DFT results

We ran r2SCAN+D4 on ordered GeSe0.75S0.25 (Pm) and found that its magnetic moment is 0.0 μB/atom.